DFT results

Crystal  Space group  Functional  Result
C26H24Cl2CoN4O8  P-1  hybrid DFT (HSE06)  calculated smallest direct gap 3.47 eV
C11H19NO8  #4  hybrid DFT (HSE06)  calculated smallest direct gap 4.74 eV; calculated band gap including spin-orbit coupling 4.72 eV
Fr5BrF4  #12  hybrid DFT (HSE06)  calculated smallest direct gap 5.10 eV; calculated band gap including spin-orbit coupling 4.97 eV; calculated direct gap Eg,dir with spin-orbit coupling included 4.97 eV
AlHBr4  #15  r²SCAN+rVV10  calculated smallest direct gap 4.37 eV
KUI6  #12  hybrid DFT (HSE06)  calculated smallest direct gap 1.73 eV
KCdNiCl6  #5  hybrid DFT (HSE06)  calculated smallest direct gap 1.53 eV
LiCoRuF6  #163  r²SCAN+U  calculated smallest direct gap 0.82 eV
PbBiS2F  P4/nmm  hybrid DFT (HSE06)  calculated smallest direct gap 1.47 eV; calculated band gap including spin-orbit coupling 0.81 eV; calculated direct gap Eg,dir with spin-orbit coupling included 0.81 eV
Cs2Pt3S4  #69  hybrid DFT (HSE06)  calculated smallest direct gap 2.76 eV; calculated band gap including spin-orbit coupling 2.59 eV; calculated direct gap Eg,dir with spin-orbit coupling included 2.74 eV
TlMn(BO3)2  P-1  hybrid DFT (HSE06)  calculated smallest direct gap 3.19 eV; calculated band gap including spin-orbit coupling 3.03 eV
K6InS4Cl  P63mc  r²SCAN+rVV10  calculated smallest direct gap 3.29 eV
Ba2MgIn2P4  #12  hybrid DFT (HSE06)  calculated smallest direct gap 1.49 eV; calculated band gap including spin-orbit coupling 1.08 eV
Na6GaAs3  #2  hybrid DFT (HSE06)  calculated smallest direct gap 1.33 eV; calculated band gap including spin-orbit coupling 1.29 eV
LiAlTe2 (lithium aluminum telluride)  #122  hybrid DFT (HSE06)  calculated smallest direct gap 3.08 eV; calculated band gap including spin-orbit coupling 2.84 eV; calculated direct gap Eg,dir with spin-orbit coupling included 2.84 eV
Tl(H2S)(SH)  #2  hybrid DFT (HSE06)  calculated smallest direct gap 3.02 eV; calculated band gap including spin-orbit coupling 2.81 eV; calculated direct gap Eg,dir with spin-orbit coupling included 2.88 eV
RbBiSeS  #160  hybrid DFT (HSE06)  calculated smallest direct gap 2.24 eV; calculated band gap including spin-orbit coupling 1.31 eV; calculated direct gap Eg,dir with spin-orbit coupling included 1.68 eV
KLaMnTe3  #63  hybrid DFT (HSE06)  calculated smallest direct gap 2.42 eV; calculated band gap including spin-orbit coupling 2.14 eV
PbAtBr2  #12  hybrid DFT (HSE06)  calculated smallest direct gap 2.17 eV; calculated band gap including spin-orbit coupling 1.55 eV; calculated direct gap Eg,dir with spin-orbit coupling included 1.59 eV
Tl2GeIBr3  #107  hybrid DFT (HSE06)  calculated smallest direct gap 1.45 eV; calculated band gap including spin-orbit coupling 1.37 eV; calculated direct gap Eg,dir with spin-orbit coupling included 1.37 eV
FeF3·9H2O  R3  hybrid DFT (HSE06)  calculated smallest direct gap 5.11 eV
NaCuSe  P4/nmm  DFT (r2SCAN)  calculated smallest direct gap 0.57 eV
BaSeO4 (barium selenate)  #88  hybrid DFT (HSE06)  calculated smallest direct gap 6.13 eV; calculated band gap including spin-orbit coupling 5.98 eV
NaEuPS4  P21/m  hybrid DFT (HSE06)  calculated smallest direct gap 2.11 eV
Sr4GeP4  #137  hybrid DFT (HSE06)  calculated smallest direct gap 0.98 eV; calculated band gap including spin-orbit coupling 0.96 eV
RbK3Na2Bi2  P3m1  r²SCAN+rVV10  calculated smallest direct gap 0.35 eV; calculated band gap including spin-orbit coupling 0.00 eV
CeZnSiH  #156  hybrid DFT (HSE06)  calculated smallest direct gap 0.77 eV
C8H24Ge4MnN2S10  I-4  r²SCAN+rVV10  calculated smallest direct gap 2.35 eV
NaZn(BH4)3  #14  hybrid DFT (HSE06)  calculated smallest direct gap 7.34 eV; calculated band gap including spin-orbit coupling 7.09 eV
ordered Li2Ge0.5Si0.5O3  #5  hybrid DFT (HSE06)  calculated smallest direct gap 7.45 eV; calculated band gap including spin-orbit coupling 7.21 eV
Na3TlPa2Se6  #12  hybrid DFT (HSE06)  calculated smallest direct gap 1.94 eV
Tl2HgUI6  #1  hybrid DFT (HSE06)  calculated smallest direct gap 2.39 eV
NaLi2Sb3S6  #12  hybrid DFT (HSE06)  calculated smallest direct gap 1.61 eV; calculated band gap including spin-orbit coupling 1.39 eV; calculated direct gap Eg,dir with spin-orbit coupling included 1.54 eV